Simulation summary

When the inversion domain boundary of the type IDB* on (10-10) in hexagonal CdS (P63mc) (ε⊥ = +3% (tension positive), energies as enthalpies at the resulting constant normal stress, period 30 Å) is calculated with TASK on r2SCAN geometries (remark: not checked against measurements), the calculated band gap without the fault is 2.669 eV.